Calculated properties

crystal	symmetry	case	theory	remark	result
O_Co in CoSi₂(110) (Co/Si-terminated, site depth 1.9 Å)	-	optimized geometry has O off its nominal site	BEEF-vdW on rescaled rev-vdW-DF2 geometries	the same calculation in rev-vdW-DF2 missed its lab check on pure metals; metastable, as the impurity lies over 1 eV lower away from the site	E_sub (O vs. H₂O(g) − H₂(g), Co vs. FM solid Co) 1.87 eV; ΔE_seg (this site minus the equivalent site at 3.8 Å depth) -0.05 eV
trisilylamine adsorbed on hydroxylated monoclinic HfO2(-111), with 2.3 terminal OH and 2.3 bridging OH per nm²	-	undissociated, 0.76 molecules/nm²	HSE06-D3//r2SCAN+rVV10	not checked against measurements	adsorption energy, negative when adsorption is favourable -1.69 eV
vacuum-separated ZrO₂ (011) slab containing 8 cation planes and constructed from the nonpolar orthorhombic structure (space group Pbcn)	-	top and bottom surfaces each with 3 H₂O added per 38 Å², Miller indices of the 5.0 × 5.6 × 5.2 Å cell	one-shot HSE06 on r2SCAN+rVV10 orbitals and geometries	not checked against measurements	energy of the uncleaved crystal above the bulk monoclinic phase (space group P21/c) 108.6 meV per cation
parallel bilayer of CdI2-type ZnCl2 on H-MoTe2 in AbA CaB stacking	-	anion positions in capital letters, lowest plane first, strained to remove the lattice mismatch	DFT-LDA	not checked against measurements	energy difference ΔE with respect to the AbA BcA stacking order 14.21 meV per unit cell; interlayer distance between facing atomic planes 3.360 Å; potential step (top vacuum minus bottom vacuum) 160.4 mV; interlayer shear mode of rigid layers 11.7 cm-1; rigid-layer breathing mode frequency 27.6 cm-1
CCCH(O)O* fragmentation step giving HCOO* + C2* on an Mo(321) slab	-	-	harmonic transition-state theory on RPBE//rev-vdW-DF2	-	log10(kf/s⁻¹) at 200 °C 10.4; log10(kf/s⁻¹) at 300 °C 10.9; log10(kf/s⁻¹) at 400 °C 11.3; lg(k_rev/s⁻¹) at 300 °C, site-normalised, unit coverages 0.9
gas-phase dissociation InEtCl2⁻ → InCl2 + C2H5⁻	-	-	ωB97M-V//ωB97X-D3(BJ)	not checked against measurements	E_diss at 0 K 4.37 eV
cubic Y2O3	Ia-3	interstitial O next to interstitial O, in its lowest form at each charge	hybrid DFT (HSE06)	the supercell may bias an open shell's anisotropy; not checked against measurements	lower bound over defect orientations of the formation energy change per unit tensile biaxial strain in the (001) plane, charge +1, Fermi level at VBM -209 meV/%; (dE_f/dε_∥)_max over orientations, (001) biaxial strain, tension positive, q = +1, EF = E_VBM -134 meV/%; strain derivative of the defect formation energy for uniaxial stress along [110] (tensile strain positive), charge state +1, EF at the VBM, minimum over defect orientations -147 meV/%; formation energy change per unit tensile strain under [110] uniaxial stress, highest value over orientations, q = +1, EF at the valence band maximum -11 meV/%
amorphous phase of In-Ga-Zn-O with 1:3:2 cation stoichiometry	-	Ga atom (bonded to 4 O at 1.78 to 1.94 Å), sample 2, generated by quenching, no defect introduced	r2SCAN with semicore states	such values missed their lab check; a learned potential made the glass	quadrupole interaction constant C_Q of the ⁷¹Ga nucleus -25.7 MHz
a-In-Ga-O (cation ratio In:Ga = 1:1)	-	Ga atom (bonded to 5 O; 3.86 Å from the defect) at an O vacancy (charge +2; the missing O was bonded to 4 In; nearest metals In at 2.1 Å, In at 2.2 Å, In at 2.5 Å, In at 2.7 Å and Ga at 3.7 Å)	LAK on r2SCAN geometries	such values missed their lab check; a learned potential made the glass	quadrupole interaction constant C_Q of the ⁷¹Ga nucleus -13.1 MHz
SiO₂ (amorphous, dried, strained exposed Si, 1.4 free OH/nm²)	-	tetrakis(dimethylamido)hafnium adsorbed on a full inhibitor layer of butanethiol (bound by BuSH → C4H9S* + H*; 0.7 per nm²), 1.45 nm² supercell	transition-state theory on rev-vdW-DF2//r2SCAN+rVV10	not checked against measurements; one patch of a glass that a learned potential made; the slab has a lower form; with estimated vibrations	Arrhenius activation energy for molecular desorption (250 °C) 1.68 eV; base-10 logarithm of the rate constant for desorption of the intact molecule in s⁻¹ at 150 °C 4.4; base-10 logarithm of the rate constant for desorption of the intact molecule in s⁻¹ at 250 °C 8.3; base-10 logarithm of the rate constant for desorption of the intact molecule in s⁻¹ at 350 °C 10.9
Al₃Y	P6₃/mmc	vacancy-mediated Al self-diffusion jump, jump vector (0.57, 0.57, 0) in fractional coordinates, jump length 3.56 Å	RPBE + a wind-force scattering model	the same calculation in r2SCAN missed its lab check; its sign is often wrong in transition metals	electron-wind coefficient K = Z*_wind ρ for current along the jump (negative for a push along the electron flow) -203 μΩ cm
diamond cubic silicon	Fd3̄m	nearest-neighbor Al_Si–Hᵢ pair, charge 0, Cs symmetry, atom: the defect's H, with 1 Si and 1 Al as neighbours	DFT (r2SCAN)	-	largest principal self-force constant with all other atoms frozen 18.3 eV/Å²; intermediate principal value of the onsite force-constant tensor Φii (all other atoms clamped) 1.81 eV/Å²; on-site force constant along the softest direction (all other atoms fixed) 0.44 eV/Å²; decrease in harmonic zero-point energy on replacing hydrogen with deuterium 58 meV
reaction V(NH₂)₃(g) + e⁻ → V(NH₂)₂⁺(g) + NH₂(g) + 2e⁻	-	-	B2GP-PLYP-D3(BJ)//ωB97X-D3(BJ)	not checked against measurements	thermochemical reaction threshold ΔE(0 K) 10.29 eV
LaLuO₃ with the perovskite structure	-	film orientation: (001), biaxial strain: -3%, SG: P21/m, axes: pseudocubic, a ≤ b	DFT (PBEsol)	the same calculation in PBEsol on the r2SCAN+rVV10 structure missed its lab check	electronic dielectric constant along a 4.73; ε∞ (E ∥ b) 4.53; c-axis electronic dielectric constant 4.79
amorphous In-Ga-Zn oxide (In:Ga:Zn = 2:1:3)	-	In atom (bonded to 7 O; to 6 O without the defect; 3.96 Å from the defect) at interstitial H (charge -1; as a hydroxyl; nearest metals Zn at 2.4 Å, Ga at 2.5 Å, In at 2.7 Å, In at 2.7 Å and In at 2.7 Å)	DFT (r2SCAN)	not checked against measurements; a learned potential made the glass; metals trap two of the electrons, and in HSE06 such forms are almost never as stable as charge +1; includes a lasting rearrangement of the glass; without the cell's charged background, about 0.2 eV higher per unit of positive charge; with the core hole its sign may differ	initial-state In 1s binding energy relative to the average for indium in the defect-free film -0.06 eV; initial-state indium 1s core-electron binding energy minus that of the same atom without the defect -0.12 eV
SiO₂/Si₃N₄ (model 2)	-	Si atom (bonded to 3 N at 1.87 to 1.97 Å; 0.0 Å from the defect's centre; 2.3 Å into the amorphous Si3N4 from the interface) at a Si dangling bond (backed by three N) (charge -1; 2.3 Å into the amorphous Si3N4 from the interface) in a stack	r2SCAN ΔSCF on HSE06 geometries	atoms' shifts narrowly missed their lab check; one small model of the interface; the frozen core made Si's shifts 12% too large in test molecules	ΔBE(Si 2p) vs. the interior mean of defect-free amorphous Si₃N₄ -1.93 eV
clean TiN(100)	-	reaction Hf(OiPr)4 → C12H27HfO4* + H* (by C-H scission, on the surface's metal atoms; Hf(OiPr)4 = tetraisopropoxohafnium), cell footprint 1.78 nm², gas pressure set to 10 Pa	transition-state theory on optB88-vdW//r2SCAN+rVV10	r2SCAN+rVV10 missed its lab check on sticking probabilities; assumes that the H is carried off	log10 of the net turnover frequency in s⁻¹ at 150 °C, neglecting competing reactions -7.7; log10 of the net turnover frequency in s⁻¹ at 250 °C, neglecting competing reactions -3.8; log10 of the net turnover frequency in s⁻¹ at 350 °C, neglecting competing reactions -1.2; log10 of the net turnover frequency in s⁻¹ at 450 °C, neglecting competing reactions 0.7
Ni(111) surface carrying 6.4 adsorbed hydrogen atoms per nm², with no termination before adsorption	-	0.62 nm² surface cell	rev-vdW-DF2//r2SCAN+rVV10	its electronic state is in doubt; r2SCAN+rVV10 missed its lab check on level shifts	surface work function 5.37 eV; Φ(modified) − Φ(unmodified) 0.02 eV
pair of neutral F and Ir atoms in vacuum	-	lowest electronic state found, head-on collision, vs. center-of-mass energy	scalar-relativistic PBE0	not checked against measurements	distance of closest approach r0 at E = 1000 eV 0.503 Å; distance of closest approach r0 at E = 3000 eV 0.3432 Å
gas-phase reaction Al(CH3CH(CH2)CH3)2(dmap) → AlH(CH3CH(CH2)CH3)(dmap) + CH3C(CH2)CH3	-	dmap: 1-dimethylamino-2-propoxide	ωB97M(2)//PBE0-D3(BJ)	the same calculation in ωB97M-V missed its lab check	ΔH_298K of reaction 103.5 kJ mol⁻¹
Si₃₀C₁₀O₅₅H₃₀ supercell representing OSG (SiCOH) with 1 terminal methyl per 3 Si	-	one CO2 molecule, at the transition state in the bottleneck of one simulation cell, centered 2.33 Å from the nearest atom of the unperturbed glass, shortest contact O···H 2.23 Å	r2SCAN+rVV10	the glass is a bond-switching model	net AIM charge on the molecule -0.03 e; maximum intramolecular bond distance 1.169 Å; greatest distance moved by any atom of the glass 0.70 Å; strain energy stored in the glass 0.08 eV
dissociation of adsorbed OC(O)CFO into adsorbed CFC(O)O and O on Cu(111)	-	-	rev-vdW-DF2	not checked against measurements	ΔE_rxn (species adsorbed separately) 1.82 eV
the gas-phase ion-pair formation e⁻ + Ru(EtCp) → Ru⁺ + EtCp⁻ + e⁻	-	-	B2GP-PLYP-D3(BJ)//ωB97X-D3(BJ)	not checked against measurements; an atom's spin-orbit lowering may be too small	thermochemical reaction threshold ΔE(0 K) 8.86 eV
Ge(100)-p(2×2) (clean, buckled dimers)	-	Cl atom (bonded to Ge of the surface) of reacted ClF3 (split into Cl (on Ge) and 3 × F (on Ge)), areal coverage of 0.78 per square nanometer	HSE06 ΔSCF on r2SCAN+rVV10 geometries	not checked against measurements; other products may be lower	Cl 2p3/2 chemical shift referenced to the chlorine atom bonded to 3 F in the free ClF₃ molecule -10.12 eV
clean hexagonal La₂O₃(0001) surface	-	reaction La* + 3 HCl(g) + PEt3(g) → La vacancy holding 3 H + LaCl3(PEt3)(g) at a top La atom (originally bonded to 6 O), 1.20 nm² surface cell	RPBE//r2SCAN+rVV10	not checked against measurements	total reaction energy per atom removed -2.54 eV
bare amorphous Al2O3	-	surface O atom (bonded to 2 Al, and to Al of the adsorbate; 0.1 Å above the adsorbate-free surface's top heavy atom; one of 2 alike) beside reacted AlMe2Cl (split into C2H6Al (on Al and O) and Cl (on Al)), coverage 0.90 per nm²	r2SCAN ΔSCF on r2SCAN+rVV10 geometries	its lab check passed, but had no case like this; one small patch, and a learned potential made the glass; other products may be lower	EB(O 1s) (adsorbate-free surface E_vac = 0, calibrated to one experimental line) 537.28 eV; oxygen 1s core-electron binding energy shift (ΔCEBE) from the same level in the substrate 0.41 eV; initial-state O 1s chemical shift referenced to the substrate signal 0.30 eV; final-state component of the O 1s CLS (referenced to the substrate line) 0.11 eV
[TaO(OH)₃(H₂O)₂](aq) + H₄SiO₄(aq) = [Ta(H₃SiO₄)(OH)₄(H₂O)](aq) + H₂O	-	ligand, in any protonation state: silicate	ωB97M-V/SMD//B3LYP-D4 with 12 explicit outer waters plus a DLPNO-CCSD(T) correction found without them	not checked against measurements, and ωB97M-V/SMD's mean absolute error on binding constants is 1.8 log units	log10 equilibrium constant (25 °C) -0.4
titanium silicon carbide (Ti₃SiC₂)	P6₃/mmc	diffusion of interstitial Co	DFT (r2SCAN)	not checked against measurements	migration energy in the (001) plane 0.36 eV; upper limit on the migration energy for diffusion in all three dimensions 5.94 eV; dissolution energy of Co at the rate-limiting saddle point (reference: bulk cobalt) 0.90 eV
Si(CH₂SiH₃)(OH)₂-CH₂SiH₃(aq)	-	prior to attack on the bond marked by the dash	B3LYP-D4/C-PCM	-	Si-C bond distance (bond to the leaving group) 1.855 Å
clean Ru(0001)	-	reaction MoCl4* → MoCl3* + Cl* (further dissociation; following MoCl5 → MoCl4* + Cl*; the grafted Mo is bonded to one Ru of the surface), 1.01 nm² surface cell	r2SCAN+rVV10	not checked against measurements; other bonds change too	ΔrE -0.43 eV
oxygen at the coincidence-lattice interface of rhodium (111) with the titanium-terminated (111) face of TiN	-	Γ = 1/1.00 atoms/nm², 16:13 interface supercell, twisted by 13.9°, TiN lattice strained -0.4% and -0.4%	DFT (r2SCAN)	this method missed its lab check; an idealized interface, with no sites tried inside the TiN; the conductor would break within itself first	Rice-Wang change in cleavage work per impurity atom (negative when embrittling), impurity left on the Rh side of the cleaved interface -0.44 eV; segregation-induced change in ideal work of fracture per unit area, solute ending up on the Rh fracture surface -0.07 J m-2
HZO (HfZrO₄)	Pc	nearest-neighbor F_O–Si_Hf pair, ordered alloy, lowest-energy configuration for each charge state	DFT (r2SCAN)	not checked against measurements	lowest of the three principal elastic dipole components, charge +1, Fermi level pinned to the VBM (positive = lattice dilation) -0.1 eV; middle principal elastic dipole moment at charge +1, Fermi level at VBM (sign convention: positive expands the crystal) 8.9 eV; largest eigenvalue of the defect force-dipole tensor at charge +1, with the Fermi level at the valence band edge (positive when the defect expands the lattice) 10.2 eV